Calculations on a neutral cesium-site vacancy (V_Cs) (site 1 of 3) in Cs3KS2 (No. 115) (24-atom cell, chemical potentials of the pure elements) with PET-OMat-S (machine-learned potential) yield an E_f of 1.6 eV. With r2SCAN+D3(BJ), we obtain for a neutral Hg vacancy (site 3 of 3) in CdHg5S6 (P1) (24-atom cell, from the pure elements) an E_f of 2.7 eV. With DFT (r2SCAN), we obtain for a neutral As-on-N antisite in In3GaN2As2 (Cmm2) (32-atom cell, from the pure elements) an E_f of -1.1 eV. Calculations on a neutral Cs vacancy in CsGaSe2 (C2/c) (32-atom cell, from the pure elements) with mBEEF (remark: doubtful: it includes the strain energy of another functional's geometry) yield an E_f of 4.0 eV.